DFT results

[RPBE//rev-vdW-DF2] N(CH3)2(a) + NH3(a) → HN(CH3)2(a) + NH2(a) on a Mo(111) surface: activation barrier from reactants adsorbed at infinite separation = 0.51 eV
[optB88-vdW//rev-vdW-DF2] reaction Me-amd* + O* → CH3NC(CH3)NCH2* + OH* on Ru(10-15), Me-amd: N,N'-dimethylacetamidinate (remark: the same calculation in rev-vdW-DF2 missed its lab check): activation barrier from reactants adsorbed at infinite separation = 1.71 eV
[r2SCAN+rVV10//rev-vdW-DF2] the reaction CHC(CF3)O* + O* → CC(CF3)O* + OH* on Rh(111) (remark: the same calculation in rev-vdW-DF2 missed its lab check; the slab's lower magnetic state isn't used): activation barrier from reactants adsorbed at infinite separation = 1.50 eV
[r2SCAN+rVV10//rev-vdW-DF2] elementary step *H2O + *O → 2 *OH on the Si-terminated (110) surface of Mo5Si3 (remark: the same calculation in rev-vdW-DF2 missed its lab check): activation barrier from reactants adsorbed at infinite separation = 0.48 eV
[RPBE//rev-vdW-DF2] reaction IrF2* + H* → IrF* + HF* on Ir(211) precovered with 3.7 N per nm², simulation cell of 1.09 nm² in the surface plane (remark: an adsorbed state may be short-lived): activation barrier from reactants adsorbed at infinite separation = 0.19 eV
[optB88-vdW//rev-vdW-DF2] reaction SiCl* + H* → HCl* + Si* on Mo/Si-terminated tetragonal MoSi2(110) (remark: the same calculation in rev-vdW-DF2 missed its lab check; only an estimate, as no saddle converged): activation barrier from reactants adsorbed at infinite separation = 1.18 eV
[optB88-vdW//rev-vdW-DF2] the reaction W(N(CH3)2)* + O* → W(CH3NCH2)* + OH* on W(110) (remark: the same calculation in rev-vdW-DF2 missed its lab check): activation barrier from reactants adsorbed at infinite separation = 1.81 eV
[RPBE//rev-vdW-DF2] *Al(CH3CH(CH2)CH3)2 + *ScCl3 → *Al(CH3CH(CH2)CH3)2Cl + *ScCl2 step over the Al–Sc-terminated Al3Sc (111) facet: activation barrier from reactants adsorbed at infinite separation = 1.18 eV
[optB88-vdW//rev-vdW-DF2] conversion of the adsorbates Al(CH3CH(CH2)CH3)3 and CuI into the adsorbates Al(CH3CH(CH2)CH3)3I and Cu on θ-CuAl2(001) terminated by aluminum (remark: the same calculation in rev-vdW-DF2 missed its lab check; only an estimate, as no saddle converged; further bonds break past the saddle): activation barrier from reactants adsorbed at infinite separation = 1.49 eV
[r2SCAN+rVV10//rev-vdW-DF2] elementary step WCl5* + SiH3* → WCl4* + SiH3Cl* on Si-terminated tetragonal WSi2(112) (remark: the same calculation in rev-vdW-DF2 missed its lab check; the saddle is mainly another motion than the bond's breaking; a reactant or product has no intact minimum; further bonds break past the saddle): activation barrier from reactants adsorbed at infinite separation = 0.28 eV